DFT results

crystal & symmetry & case & method & remark & work function φ [eV] \\
\hline
Au₈In (100) & C2/m, No. 12 & slab thickness = 12.9 Å & HSE12s & - & 4.8 \\
Pd₅CuGa₆ (010) & Cmmm, No. 65 & slab thickness = 19.5 Å & HSE06 & - & 4.7 \\
LaGa₂Si₂ (10-11) & P-3m1, No. 164 & slab thickness = 13.0 Å & PBEsol & - & 3.9 \\
Sc₂HfIr₃ (110) & P4/mmm, No. 123 & slab thickness = 4.4 Å & r²SCAN & - & 3.9 \\
MgZnIn & P-6m2 & (11-20) surface, 6.9 Å film & LDA & - & 4.3 \\
Co₅Te₆ & - & (10-11)-oriented film, thickness t ≈ 11 Å & N12 & - & 4.2 \\
YPt₃As (100) & I4mm, No. 107 & slab thickness = 10.0 Å & HSE06 & - & 4.0 \\
AuInBi & P63mc & (10-10) surface, 7.8 Å film & MGGAC & doubtful & 4.2 \\
Ru₃Rh₃Co (11-20) & R3m, No. 160 & slab thickness = 4.0 Å & SOGGA & - & 4.4 \\
MgScCu₂ (10-10) & P6₃/mmc, No. 194 & slab thickness = 11.4 Å & r²SCAN & - & 3.7 \\
TaPtS₂Se₂ & Cm, No. 8 & two-dimensional crystal, 4 ML & r2SCAN+D3(BJ) & doubtful & 4.8 \\
Sc₄FeRh₃ (100) & I4/mmm, No. 139 & slab thickness = 4.5 Å & HSE06 & doubtful & 3.4 \\
VFePtPd & I-4m2 & (100) surface, 7.5 Å film & r2SCAN+rVV10 & doubtful & 4.4 \\
Rh₅In₆ (001) & Immm, No. 71 & slab thickness = 6.8 Å & PBEsol & - & 4.6 \\
Mg₈Bi (110) & I4/mmm, No. 139 & slab thickness = 13.7 Å & r²SCAN & - & 3.8 \\
Ti2FeCoSb2 & I-42d & (110) surface, 6.2 Å film & PBEsol & - & 4.2 \\